DFT results

| crystal | case | theory | remark | interlayer shear mode of rigid layers [cm-1] | interlayer breathing mode frequency in the rigid-layer approximation [cm-1] |
|---|---|---|---|---|---|
| bilayer of GaSe-type GaInSe2 (Se-In-Ga-Se from the bottom) on GaSe-type GaInSe2 (Se-Ga-In-Se from the bottom) in AbbA BaaB stacking | site letters run upward through the stack, cations lowercase and anions uppercase | rev-vdW-DF2 | not checked against measurements | 11.8 | 24.7 |